## TiAsTe$_{4}$ [P2/m]
r2SCAN meta-GGA results
remark: doubtful: it includes the strain energy of another functional's geometry
E$_{form}$: -0.35 eV atom⁻¹

## Sc3Ni4Zn2 [C2/m]
PET-OMat-S (machine-learned potential) results
E$_{form}$: -0.42 eV atom⁻¹

## Ti2CoNi [I4/mmm]
DFT-LDA results
remark: doubtful: it includes the strain energy of another functional's geometry
E$_{form}$: -0.28 eV atom⁻¹

## Ag$_{2}$HgPbSe$_{4}$ [Pmn2$_{1}$]
r2SCAN meta-GGA results
E$_{form}$: -0.20 eV atom⁻¹

## Ba$_{3}$GeTe$_{4}$ [P4/mmm]
rSCAN results
E$_{form}$: -1.43 eV atom⁻¹

## AgGa$_{3}$As$_{2}$Te$_{2}$ [P-4m2]
DFT-LDA results
remark: doubtful: it includes the strain energy of another functional's geometry
E$_{form}$: -0.23 eV atom⁻¹

## BaRhIrSi2 [I-4m2]
HSE06 hybrid DFT results
remark: doubtful: it includes the strain energy of another functional's geometry
E$_{form}$: -0.99 eV atom⁻¹

## InMoW$_{2}$Se$_{3}$ [P2$_{1}$/m]
SevenNet-0 (machine-learned potential) results
E$_{form}$: -0.36 eV atom⁻¹

## RuAgP [F-43m]
SCAN results
remark: doubtful: it includes the strain energy of another functional's geometry
E$_{form}$: 0.08 eV atom⁻¹

## Zr$_{2}$MnFeIr$_{2}$Al$_{2}$ [P-4m2]
PET-OMat-S (machine-learned potential) results
E$_{form}$: -0.62 eV atom⁻¹

## Ag$_{2}$Ga$_{2}$Se$_{3}$S [Fmm2]
r2SCAN meta-GGA results
E$_{form}$: -0.40 eV atom⁻¹

## MoIr [Pnma]
PET-OMAD-S (machine-learned potential) results
E$_{form}$: -0.30 eV atom⁻¹

## Cs$_{2}$CdGeTe$_{4}$ [I-42m]
r2SCAN meta-GGA results
E$_{form}$: -0.76 eV atom⁻¹

## NbFe$_{6}$Ir [P4/mmm]
OFR2 results
remark: doubtful: it includes the strain energy of another functional's geometry
E$_{form}$: -0.04 eV atom⁻¹

## K$_{2}$HgSe$_{2}$ [C2/m]
r2SCAN+D4 results
E$_{form}$: -0.97 eV atom⁻¹

## SnMo$_{3}$SSe$_{7}$ [Pm]
r2SCAN-L results
remark: doubtful: it includes the strain energy of another functional's geometry
E$_{form}$: -0.47 eV atom⁻¹

## GaAl$_{3}$As$_{2}$P$_{2}$ [Pm]
DFT (PBEsol) results
E$_{form}$: -0.46 eV atom⁻¹

## Mg2NiCu [Fm-3m]
DFT (PBEsol) results
E$_{form}$: -0.07 eV atom⁻¹

## Hf3SSe3Te2 [P3m1]
rev-vdW-DF2 results
E$_{form}$: -1.22 eV atom⁻¹

## ZrTa$_{3}$Si$_{3}$Ge [Pm]
SG4 results
E$_{form}$: -0.58 eV atom⁻¹

## AgBr$_{4}$ [C2/m]
DFT-LDA results
remark: doubtful: it includes the strain energy of another functional's geometry
E$_{form}$: -0.40 eV atom⁻¹

## AcFeO$_{6}$Br [P312]
HSE06 hybrid DFT results
remark: doubtful: it includes the strain energy of another functional's geometry
E$_{form}$: -1.12 eV atom⁻¹

## CoAu$_{2}$In [Pmmm]
r2SCAN meta-GGA results
remark: doubtful: it relaxed to a cell whose proportions differ from the given one's by over 8%
E$_{form}$: 0.02 eV atom⁻¹

## SnO$_{2}$ [C2/m]
TM results
remark: doubtful: it includes the strain energy of another functional's geometry
E$_{form}$: -1.80 eV atom⁻¹
experimental value: SnO2 (rutile, P42/mnm): formation enthalpy -138.8 kcal/mol

## Pb2Ge2SSe3 [Cmmm]
WC results
remark: doubtful: it includes the strain energy of another functional's geometry
E$_{form}$: -0.32 eV atom⁻¹

## CoAg$_{2}$AuIn$_{2}$ [P-4m2]
HSE06 hybrid DFT results
E$_{form}$: 0.24 eV atom⁻¹

## Ta$_{2}$MoS$_{5}$Se [Cm]
r2SCAN+D3(BJ) results
E$_{form}$: -1.14 eV atom⁻¹

## Mg$_{2}$Al$_{2}$ZnS$_{6}$ [C2/m]
DFT (PBEsol) results
E$_{form}$: -1.13 eV atom⁻¹

## Fe4Rh5Zn [P4/mmm]
r2SCAN meta-GGA results
E$_{form}$: -0.30 eV atom⁻¹

## CrVNbN$_{3}$ [I4mm]
DFT-LDA results
E$_{form}$: -1.11 eV atom⁻¹

## C$_{6}$H$_{8}$Al$_{2}$O$_{4}$ [P-1]
SevenNet-l3i5+D3(BJ) (machine-learned potential) results
E$_{form}$: -0.80 eV atom⁻¹

## CaPb2O5 [P-1]
HSE06 hybrid DFT results
remark: doubtful: it includes the strain energy of another functional's geometry
E$_{form}$: -1.39 eV atom⁻¹